We ran DFT-r2SCAN on In2CrZr2S6 (indium chromium zirconium sulfide) in #12 and found that its ΔE to next VB (same spin) is 0.53 eV.
When MgNiRhSb (magnesium nickel rhodium antimonide) in #216 is calculated with DFT-r2SCAN, the computed E_g is 0.00 eV.
We ran r2SCAN+U+rVV10 on TaVBr6 (tantalum vanadium bromide) in #162 and found that its computed E_g is 0.37 eV.
When ZrCu2TeSeS in #12 is calculated with DFT-r2SCAN, the convex hull distance ΔE_hull is 33 meV atom⁻¹, the cohesive energy (E_coh) is 4.39 eV atom⁻¹, the ρ is 5.52 g/cm³ and the formation energy per atom including spin-orbit coupling is -0.846 eV atom⁻¹.
We ran r2SCAN+rVV10 shifted to the HSE06 gap on C6H8Cl3NO in #14 and found that its n(0) is 1.73, its clamped-ion dielectric permittivity ε(∞) is 2.98, its refractive index at a wavelength of 589 nm is 1.76, its long-wavelength refractive-index anisotropy is 0.189, its birefringence value (Δn) at λ = 589 nm is 0.212 and its V-number is 27.
When Pd6Ge2P in P-62m is calculated with DFT-r2SCAN, the absorption cross section per particle volume (C_abs/V) for a small sphere immersed in water, 400 to 700 nm is 16 μm²/μm³ and the absorption cross section per particle volume (C_abs/V) for a small sphere immersed in water, 700 to 1350 nm is 4.5 μm²/μm³.
When YAgGe2 (yttrium silver germanide) in #11 is calculated with DFT-r2SCAN, the density of states at the Fermi level is 0.19 per eV per atom.
We ran r2SCAN+rVV10 on PbTcCl6 (lead technetium chloride) in #12 and found that its n-type DOS effective mass is 7.2 m₀, its CB effective density of states at 300 K is 4.8e+20 cm⁻³, its energy of the next same-spin conduction band above the lowest conduction band is 0.00 eV, its m_h* is 1.8 m₀, its density-of-states mass m_d* for holes is 4.2 m₀ and its effective density of states for holes at T = 300 K is 2.2e+20 cm⁻³.
We ran r2SCAN+U on Ni2PdO4 (nickel palladium oxide) in #65 and found that its bulk elastic modulus is 144 GPa.
We ran DFT-r2SCAN on the Ta-Nb-Ru-Pt compound Ta2NbRuPt2 in #51 and found that its N(E_F) including spin-orbit coupling is 0.69 per eV per atom and its E_coh (SOC) is 6.80 eV atom⁻¹.
We ran DFT-r2SCAN on Au2ZnIn2 in Pmmn and found that its N(E_F) including spin-orbit coupling is 0.28 per eV per atom.
We ran DFT-r2SCAN on LaRuZn in P-62m and found that its La 5d electron count per atom (filled states) is 2.4, its centroid of the occupied La 5d PDOS (E_F = 0) is -2.27 eV, its La 4f electron count per atom (filled states) is 0.2, its centroid of the occupied La 4f PDOS (E_F = 0) is -1.36 eV, its Ru 4d electron count per atom (filled states) is 7.7 and its centroid of the occupied Ru 4d PDOS (E_F = 0) is -1.55 eV.